Calculated properties

## half-monolayer (2×1) phase of O in triply coordinated sites on Mo(110), surface Mo atom (bonded to H, O and 10 Mo; 1.2 Å below the adsorbate-free surface's top heavy atom) beside reacted EtSH (split into C2H5S (on Mo) and H (on Mo)), at a coverage of 0.89/nm²
RPBE ΔSCF on r2SCAN+rVV10 geometries results
remark: its lab check passed, but had no case like this; other products may be lower
Mo 3d5/2 core-electron binding energy (CEBE) from EF on a scale anchored to one measured line: 228.03 eV
Mo 3d5/2 CLS relative to the substrate component: 0.13 eV